Simulation summary

* SrCaBiTaO$_{6}$ (P2$_{1}$, monoclinic): HSE06 calculated minimum direct band gap 4.75 eV, calculated band-gap energy (incl. SOC) 4.01 eV
* NiAs$_{2}$O$_{6}$ (P$\bar{3}$1m, trigonal), $\mathrm{Va_{O}}^{×}$: r2SCAN total magnetic moment change ΔM upon vacancy formation 0.00 μ_B
* Ba$_{3}$PtZrSe$_{3}$S$_{3}$ (Cc, monoclinic): r2SCAN total magnetic moment per atom 0.00 μB per atom
* Na$_{2}$RuO$_{3}$ (C2/c, monoclinic): r2SCAN calculated band gap 0.69 eV
* wadsleyite (magnesium orthosilicate): r2SCAN average surface energy γ$_{avg}$ of the Wulff particle 1.70 J/m², flatness of the Wulff construction 1.04, crystal elongation from the Wulff construction 1.04, ECS sphericity 0.93, E$_{form}$ (5 nm NP) -2.909 eV atom⁻¹
* CuAlZrS$_{4}$ (P4$_{1}$22, tetragonal): r2SCAN ρ$_{calc}$ 3.87 g/cm3, atomization energy per atom 4.85 eV atom⁻¹
* TiTaC$_{2}$ (P4/mmm, tetragonal): r2SCAN modulus of elasticity in shear 229 GPa, modulus of elasticity 549 GPa
* Be4ThN4 (I41/amd): HSE06 calculated band gap 2.63 eV
* FeVO3 (P-1): r2SCAN+U volume 10.4 A^3/atom
* NaMnZnIn$_{14}$As$_{16}$(110) (C2, monoclinic): r2SCAN surface formation energy 0.53 J/m²
* Ga4GeSb2Te (I-42m): HSE06+D3 E$_{f}$ -0.19 eV atom⁻¹
* La$_{8}$Ga$_{16}$O$_{35}$Se (C2/m, monoclinic), start: r²SCAN: GW (G0W0 from r2SCAN) calculated band gap 4.47 eV
* Li$_{2}$Ni$_{2}$Mo$_{3}$O$_{12}$ (C2/c, monoclinic): r2SCAN+U bulk elastic modulus 60 GPa
* Bi7As9O24 (P1), Ge on As's site: r2SCAN+rVV10, against HSE06's band edges ionisation energy of the defect's deepest level with respect to the closer band edge 1.64 eV, donor ionisation energy (E$_{C}$ − E$_{D}$) 2.06 eV, acceptor ionization energy 1.64 eV
* Mg$_{3}$ZnO$_{4}$ (P4/mmm, tetragonal): r2SCAN total magnetic moment per atom 0.00 μB per atom
* W$_{3}$NiGa$_{2}$C(110) (Fd$\bar{3}$m, cubic), NSP calculation: r2SCAN surface formation energy 2.33 J/m²